Calculated properties

compound	space group	system	theory	remark	Q⊥c (formation plus migration), stoichiometric crystal at 300 °C [eV]	activation enthalpy for diffusion parallel to c, ΔH<sub>f</sub> + ΔH<sub>m</sub>, at stoichiometry and 300 °C [eV]
tetragonal molybdenum silicide (MoSi<sub>2</sub>)	I4/mmm, #139	silicon-site vacancy	PBEsol	the same calculation in r2SCAN missed its lab check on diffusion in compounds; may not be converged with the cell's size	2.95	3.54